Zr₃PtPdNiAl₃ (space group P6̄2c, #190); MACE-MPA-0 (machine-learned potential); bulk modulus K: 134 GPa
Co₆TiSi₄ (space group P6̄m2, #187); PET-OMat-S (machine-learned potential); bulk modulus K: 205 GPa